Computed values

| Crystal | Method | Remark | Activation barrier relative to the adsorbed reactant [eV] |
|---|---|---|---|
| surface reaction cyclo[C(CH<sub>3</sub>)(SiCl<sub>2</sub>)CHCHCHCH]* → (MeCp)* + SiCl<sub>2</sub>* over Si-terminated HfSi(210), axis setting b < c < a | r²SCAN+rVV10//rev-vdW-DF2 | the same calculation in rev-vdW-DF2 missed its lab check | 0.59 |
| dissociation of adsorbed Ru(cyclo[CCHCHCHCH])(C<sub>2</sub>H<sub>5</sub>)(CO)<sub>2</sub> into Ru(C<sub>2</sub>H<sub>5</sub>)(CO)<sub>2</sub>* and cyclo[CCHCHCHCH]* on Ru(10-11) | r²SCAN+rVV10//rev-vdW-DF2 | the same calculation in rev-vdW-DF2 missed its lab check; a ligand is bound by another atom than usual; an adsorbate's ring lies on the surface, and has nearly left its metal | 0.95 |